Q: What does transition-state theory on HSE06-D3(BJ)//r²SCAN+rVV10 give for the reaction N-H* + Ru(dmbd)(CO)3 → N-Ru(CO)3(dmbd·H)* (Ru(dmbd)(CO)3 = tricarbonyl(2,3-dimethylbutadiene)ruthenium) on amorphous Si3N4 with surface densities of 4.3 NH2 and 4.3 NH per nm² (in-plane cell area 1.16 nm², pressure of the gas 10 Pa) (remark: r2SCAN+rVV10 missed its lab check on sticking probabilities; a lower path may exist; its edge-sharing tetrahedra may be unusually reactive; one patch of a glass that a learned potential made; the product can fall back, so it assumes a further step that takes 1 s; the slab has a lower form; with estimated vibrations)?
A: The lg(r_net / s⁻¹) per site, competing pathways excluded, T = 150 °C is -19.9, the lg(r_net / s⁻¹) per site, competing pathways excluded, T = 250 °C is -18.7, the lg(r_net / s⁻¹) per site, competing pathways excluded, T = 350 °C is -17.9 and the lg(r_net / s⁻¹) per site, competing pathways excluded, T = 450 °C is -17.2.

Q: What does transition-state theory on HSE06-D3(BJ)//r²SCAN+rVV10 give for the reaction iPrOH → OiPr* + H* (by O-H scission; iPrOH = isopropanol) on a-HfO2 with a surface OH coverage of 6.7 per nm² (in-plane cell area 1.19 nm², pressure of the gas 10 Pa) (remark: r2SCAN+rVV10 missed its lab check on sticking probabilities; one patch of a glass that a learned potential made; the product can fall back, so it assumes a further step that takes 1 s; with estimated vibrations)?
A: The lg(r_net / s⁻¹) per site, competing pathways excluded, T = 150 °C is -1.7, the lg(r_net / s⁻¹) per site, competing pathways excluded, T = 250 °C is -3.2, the lg(r_net / s⁻¹) per site, competing pathways excluded, T = 350 °C is -4.8 and the lg(r_net / s⁻¹) per site, competing pathways excluded, T = 450 °C is -6.0.